Calculated properties

At the r2SCAN+rVV10 level, Rb$_2$BaTlAs$_2$ (Pmc2$_1$, #26) shows a calculated band-gap energy of 0.0 eV.